Within r²SCAN+D3(BJ), an isolated sheet of rhombohedral RaGa2Br6 [R3] (4L) (remark: doubtful) is found to have a CBM depth below vacuum of 3.5 eV.
A (010)-oriented surface of orthorhombic Ag2Te3 [Immm] (thickness t = 8.7 Å) was studied in DFT (PBEsol), where its average DOS within approximately ±0.2 eV of the Fermi level equals 0.301 states/eV per atom.
A phosphorus dopant on a sulfur site (P_S) (next to 1 Mo and 2 Nb) in a sheet of NbMoS2Se2 (sublattice concentration 1/12) was studied in HSE06 hybrid DFT, where its average DOS within approximately ±0.4 eV of the Fermi level equals 0.297 states/eV per atom.
Within r2SCAN meta-GGA, a lead dopant on a tin site (Pb_Sn) in tetragonal Sc2Pd2Sn [P4/mbm] (sublattice concentration 1/6) is found to have a cell parameter a of 7.503 Å, a lattice constant c of 3.386 Å, a ⟨dNN⟩ (dopant site, 14-fold coordination) of 3.224 Å and a change in average atomic volume of 0.445 %.
Within DFT (PBEsol), a (100)-oriented surface of monoclinic Bi2O2Se [C2/c] (thickness t = 16.5 Å) is found to have an ionization energy of 4.3 eV. Measurements on Bi2O2Se (I4/mmm) find an ionisation energy of 5.1 eV (n-type, valence band level).
Within DFT (PBEsol), Ga substituting for In in AgInSe2 [R-3m] (1 in 7) is found to have an average DOS within approximately ±0.4 eV of the Fermi level of 0.359 states/eV per atom.
Neutral zirconium on the copper site (Zr_Cu) in tetragonal HfZr2Cu [P4/mmm] (32 atoms per supercell, pure elements as reference) was studied in HSE06 hybrid DFT (remark: doubtful: it includes the strain energy of another functional's geometry), where its defect formation enthalpy ΔHf equals 2.4 eV.
The (010) surface of KNaPdS2 [Cmc21] (5.5 Å film) was studied in HSE06 hybrid DFT, where its mean nearest-neighbour (NN) spacing equals 2.610 Å, its separation of the film's two opposite outermost atomic planes equals 5.244 Å and its closest atom–atom distance equals 2.362 Å.
A cobalt dopant on a nickel site (Co_Ni) in orthorhombic Ir2NiCu2Al3 [Cmm2] (sublattice concentration 1/4) was studied in r2SCAN meta-GGA, where its cell parameter a equals 5.180 Å, its lattice parameter b equals 7.686 Å, its lattice constant c equals 5.217 Å, its ⟨dNN⟩ (dopant site, 12-fold coordination) equals 2.657 Å and its change in average atomic volume equals 0.326 %.
Within HSE06 hybrid DFT, neutral cadmium on the phosphorus site (Cd_P) in tetragonal Pt5CdP [P4/mmm] (28 atoms per supercell, pure elements as reference) (remark: doubtful: it includes the strain energy of another functional's geometry) is found to have a defect formation enthalpy ΔHf of 4.0 eV.
Within vdW-DF-cx, a (100)-oriented surface of monoclinic Mg2Ga2Al3 [C2/m] (thickness t = 14.2 Å) is found to have an average DOS within approximately ±0.2 eV of the Fermi level of 0.360 states/eV per atom.
Within r2SCAN meta-GGA, a nickel dopant on an aluminum site (Ni_Al) in cubic AlN [F-43m] (sublattice concentration 1/27) is found to have a ΔE_sub of 4.9 eV.
hexagonal Na3Ba3PBi2 [P-62m] was studied in MACE-MPA-0 (machine-learned potential), where its volume equals 35 Å³/atom.
monoclinic Zn2WCu12 [C2/m] was studied in HSE06 hybrid DFT (remark: doubtful: it includes the strain energy of another functional's geometry), where its enthalpy of mixing ΔH_mix from the R-3m end members WCu4 and ZnCu4 equals 97.72 meV/atom.
Within DFT (PBEsol), a neutral vacancy on the tellurium sublattice (v_Te) in orthorhombic VTe4 [Cccm] (V-rich limit, 30-atom supercell) (remark: doubtful) is found to have a defect formation enthalpy ΔHf of -0.1 eV.
A (11-20)-oriented surface of trigonal NaIrS2 [P-3m1] (thickness t = 9.1 Å) was studied in SCAN+rVV10 (remark: doubtful: it includes the strain energy of another functional's geometry), where its surface energy equals 1.4 J/m2.
Within HSE06 hybrid DFT, a magnesium dopant on a lanthanum site (Mg_La) in rhombohedral perovskite LaCuO3 (sublattice concentration 1/8) (remark: doubtful: it includes the strain energy of another functional's geometry) is found to have a ΔE_sub of 5.4 eV.
A neutral vacancy on the carbon sublattice (V_C) in monoclinic Na2CS3 [C2/c] (36 atoms per supercell, pure elements as reference) was studied in r2SCAN meta-GGA, where its defect formation enthalpy ΔHf equals -0.1 eV.
Within r²SCAN+D3(BJ), an arsenic dopant on a selenium site (As_Se) (site 3 of 3) in hexagonal Ta2Se3Te [P-6m2] (sublattice concentration 1/18) is found to have an average DOS within approximately ±0.4 eV of the Fermi level of 0.705 states/eV per atom.
A neutral Pt-on-Mo antisite (site 3 of 3) in Mo5RuPtAl [Pmm2] (32-atom cell) was studied in HSE06 hybrid DFT, where its average DOS within approximately ±0.4 eV of the Fermi level equals 0.546 states/eV per atom.
Within r2SCAN meta-GGA, a (100)-oriented surface of tetragonal AgCuAl2Te4 [I-42m] (thickness t = 6.1 Å) is found to have a surface energy of 0.7 J/m2.
Within HSE06+D3(BJ), the neutral sulfur self-interstitial (S_i) in monoclinic Mo5S6Se4 [Cm] (30 atoms per supercell, pure elements as reference) (remark: doubtful: it includes the strain energy of another functional's geometry) is found to have a defect formation enthalpy ΔHf of 2.8 eV.
ZrFeCo2 [C2/m] was studied in DFT (PBEsol) (remark: doubtful: it relaxed to a cell whose proportions differ from the given one's by over 8%), where its average DOS within approximately ±0.4 eV of the Fermi level equals 1.188 states/eV per atom, its spin polarization ratio near the Fermi energy equals -21.97 % and its largest on-site spin moment equals 1.994 μ_B.
An isolated sheet of triclinic SnAu2F8 [P-1] (2L) was studied in r²SCAN+D3(BJ)-ATM, where its ionization energy equals 9.2 eV.